Compound & Case & Functional & Remark & Maximum displacement of oxygen atoms from their ideal sites [angstrom] \\
\hline
Nd-substituted CaTiO$_3$ perovskite (2 Nd replacing Ca, 1 Ca vacancy, 8-f.u. cell) & lowest-energy configuration found, zero stress, space group Pmm2 & r2SCAN+rVV10 & not checked against measurements & 0.45 \\